DFT results

Within LDA, GeS2 (I-42d) (-1% biaxial strain in the (100) plane) is found to have a hole effective mass (harmonic mean over directions) of 0.501 m_e, a strain-induced change in total energy of 1.075 meV/atom and an average in-plane stress (σxx + σyy)/2 (tensile > 0) of -0.816 GPa.
Within r²SCAN, HfVO4 (I-4m2, #119) (in the unit cell of HfSnO4) is found to have a net spin moment of 0.17 Bohr magnetons per atom.
cadmoselite (cadmium selenide) (shear strain of +4.5% between the [0001] and [11-20] directions) was studied in r²SCAN, where its CBM effective mass equals 0.10 m_e. In experiments on unstrained CdSe (wurtzite, P63mc), the electron mass is 0.13 m_e (300 K).
Au5Zn3 (P4/mmm, #123) was studied in GGA-PBEsol, where its D(E) averaged from about 0.2 eV below to about 0.2 eV above EF equals 0.236 states/eV per atom.
Within SevenNet-l3i5 (machine-learned potential), CoPd3Ni4 (P4/mmm, #123) is found to have an atomic volume of 12.7 A^3/atom.
Fe3Pt (P4/mmm) was studied in RPA@PBEsol (remark: doubtful: it includes the strain energy of another functional's geometry), where its energy relative to the P2/m phase equals -8.76 meV/atom.
Within PBEsol+D3, ordered Cd0.5Zn0.5Se0.875Te0.125 (Pmm2, #25) (shear strain of +1.5% between the [001] and [100] directions) is found to have a calculated smallest direct gap of 0.642 eV.
Within MACE-MPA-0 (machine-learned potential), KAlHfTiO6 (F-43m, #216) is found to have an atomic volume of 12.8 A^3/atom.
Within HSE, Co2LiSi (Fm-3m, #225) is found to have a calculated E_gap of 0.00 eV.
Hf5Au3 (P4/mmm, #123) was studied in r²SCAN, where its ΔHf equals -0.46 eV/atom.
Within SevenNet-0 (machine-learned potential), LaGaB2O6 (R-3, #148) (in the unit cell of YGaB2O6) is found to have an arithmetic mean of the Voigt and Reuss shear moduli of 55.88 GPa, a Hill Young's modulus EH of 151.8 GPa, a single-crystal elastic constant C11 of 334.5 GPa, a single-crystal elastic constant C12 of 160.9 GPa, a single-crystal elastic constant C13 of 134.3 GPa and a single-crystal elastic constant C33 of 179.1 GPa.
Within r²SCAN, TmCd3 (Pm-3m, #221) is found to have a D(E) averaged from about 0.2 eV below to about 0.2 eV above EF of 2.153 states/eV per atom, a Fermi velocity averaged over the Fermi surface of 2.210 10⁵ m/s, a spin polarisation near the Fermi level of -72.35 % and a max. atomic spin moment ms of 1.397 Bohr magnetons.
Within PBE0, C10H5Cl2NO2 (P-1, #2) (at 1 GPa) is found to have a calculated smallest direct gap of 4.561 eV.
Within r²SCAN, Y3PdNiCuIn3 (P-6, #174) is found to have a bulk elastic modulus of 90 GPa.
Within r²SCAN, ZrRuSi (Pnma, #62) is found to have a first-shell Ru bond distance (max.) of 2.508 angstrom.
Within HSE, Ca2AlTaO6 (Fm-3m, #225) (in the unit cell of Sr2AlTaO6) is found to have a threshold energy for strong absorption (10 per micrometer) of 5.979 eV, a reflectance R at λ = 589 nm of 10.47 %, a real refractive index (589 nm) of 1.957, a k at 589 nm of 0.000, a real refractive index (193 nm) of 3.116 and a k at 193 nm of 0.675.
Within HSE, ordered Mg0.25Cd0.75Se0.25Te0.75 (P3m1, #156) ((0001) biaxial strain, ε = -1.2%) is found to have a lattice parameter a of 4.494 angstrom, a cell length c of 15.00 angstrom, a mass density of 5.209 g cm⁻³, an average nearest-neighbor distance of 2.747 angstrom, a shortest center-to-vertex distance in the Mg coordination polyhedron of 2.767 angstrom and a first-shell Mg bond distance (max.) of 2.797 angstrom.
ordered Ba0.5Ca0.5CoO4 (C2, #5) was studied in r²SCAN, where its net spin moment equals 0.17 Bohr magnetons per atom.
Within GGA-PBEsol, CuNiAgIn (Pmm2) (on the lattice of CuAuAgIn) is found to have a reflectance R at λ = 589 nm of 63.88 %, a k at 589 nm of 3.709, a real refractive index (193 nm) of 0.919 and a k at 193 nm of 1.707.
stannite-type Cu2CdSnTe4 (+3% strain along the [100] axis, no transverse cell relaxation) was studied in r2SCAN0, where its calculated smallest direct gap equals 1.306 eV.
MnFe2Pt (I-4m2, #119) was studied in LDA (remark: not the ground state; doubtful), where its lowest ω_opt(Γ) (< 0 if imaginary) equals 142.8 1/cm.
Within LDA, AuSb (P2_1/m, #11) (remark: doubtful: it includes the strain energy of another functional's geometry) is found to have a ΔHf of 0.04 eV/atom.
Within TASK, Cd5HgSTe5 (Pmm2, #25) is found to have a CBM effective mass of 0.12 m_e.
Sr3TiSnO7 (I4mm, #107) was studied in r²SCAN, where its ΔHf equals -2.97 eV/atom.